compound & space group & theory & mean altermagnetic band splitting calculated with PBE [eV] & maximum altermagnetic spin splitting (PBE) [eV] & largest on-site moment m_max in GGA-PBE [μB] \\
\hline
Ni2PtO4 & Cmmm & PBE, unrelaxed & 0.054 & 0.42 & 1.44 \\